DFT results

Task: estimate the r2SCAN meta-GGA result for orthorhombic Li2Si2O5 in Aem2, orthorhombic.
Answer: shear modulus 43 GPa and Young's modulus 108 GPa
In the lab, Li2Si2O5 (amorphous) shows a shear modulus of 30 GPa and a Young's modulus of 81.1 GPa.

Q: What does r²SCAN+rVV10 give for monoclinic MnBr2 (manganese bromide) in P2/m, monoclinic?
A: The density is 4.60 g/cm³, the energy above competing phases is 21 meV/atom and the cohesive energy is 3.34 eV/atom.
Experiment gives MnBr2 (P-3m1) a cohesive energy of 3.09 eV per atom (heats of formation). Experiment gives MnBr2 (hexagonal, P-3m1) a density of 4.39 g/cm³.